Simulation summary

crystal; space group; case; method; remark; result
Fe2CaGe2; C2/m; -; r²SCAN; -; net spin moment 0.0 μ_B/atom
ZnGa2O2; Pnnm; -; HSE; -; theoretical minimum direct energy gap 0.38 eV
MnGeTeO6; P21/c; -; r²SCAN+U+rVV10; -; theoretical E_gap 0.0 eV
Zr2CdO2; I4/mmm; (107) surface plane; r²SCAN; -; surface energy σ 1.2 J/m²
NiMn5Ti4Si2; Amm2; -; r²SCAN; -; net spin moment 0.4 μ_B/atom
ordered Mg0.6Cd0.4O; P21/m; -; r²SCAN; -; formation energy -2.2 eV per atom
Mg2Si2(BF4)3F9; P3; -; r²SCAN; -; formation energy -3.3 eV per atom
RuCrLaSrO6; P2/c; -; r²SCAN; -; net spin moment 0.0 μ_B/atom
MgCN2; C2/m; -; DD-RSH-CAM; -; theoretical difference between the lowest direct and fundamental band gaps (E_dir − E_g) in DD-RSH-CAM 0.16 eV
Ca4ZrSi4O14·5H2O; P1; -; HSE; -; theoretical E_gap 5.9 eV
La3GdRuI5; P1; -; r²SCAN; the magnetic order is undecided; "largest local moment 7.27 Bohr magnetons; magnetisation μ_0M 0.12 T; energy of the lowest non-ferromagnetic order relative to the ferromagnetic state -12 meV per magnetic atom"
AgScC; P21/m; -; r²SCAN; -; net spin moment 0.0 μ_B/atom
NiMn2TiSc4; R-3m; -; r²SCAN; -; net spin moment 0.4 μ_B/atom
CoInF7; Imm2; -; r²SCAN+U+rVV10; -; "largest local moment 3.16 Bohr magnetons; magnetisation μ_0M 0.00 T; energy of the lowest non-ferromagnetic order relative to the ferromagnetic state -44 meV per magnetic atom"
YBC; Cmcm; -; r²SCAN+rVV10; -; formation energy -0.6 eV per atom
RuBi2O6; P-1; -; r²SCAN; -; net spin moment 0.0 μ_B/atom
IrCu2Sr2O5; Cmce; -; r²SCAN; -; net spin moment 0.0 μ_B/atom
MoCoPd3P5; P2; -; r²SCAN+rVV10; -; net spin moment 0.0 μ_B/atom
Co2Pd14S7; P-43m; -; r²SCAN; the magnetic order is undecided; net spin moment 0.2 μ_B/atom
CuO; C2/c; transition: Néel; HSE06 fit to orders; -; "mean-field Néel temperature T_N from HSE06 energy mapping 256 K; Curie–Weiss temperature Θ_CW from a spin-model fit to HSE06 energies of magnetic orders -124 K"
FeSrF5; C2/c; -; r²SCAN; -; net spin moment 0.0 μ_B/atom
Ag2GaBO4; P-1; -; r²SCAN; -; theoretical minimum direct energy gap 1.73 eV
Li3Y2Fe5Te10; C2/m; -; r²SCAN; the magnetic order is undecided; "largest local moment 3.46 Bohr magnetons; magnetisation μ_0M 0.00 T; magnitude of the spin polarisation of the Fermi-level density of states 0.00 %; energy of the lowest non-ferromagnetic order relative to the ferromagnetic state -49.9 meV per magnetic atom"
GaSi2; Pmna; -; r²SCAN; -; formation energy 0.0 eV per atom